Calculated properties

Task: estimate the TPSS result for TaNbCr2C2 (#156).
Answer: computed electronic band gap 0.0 eV

Q: What does HSEsol give for a two-dimensional crystal of CoSe (2L, parallel orientation, Se eclipsing Se)?
A: The computed electronic band gap is 0.0 eV.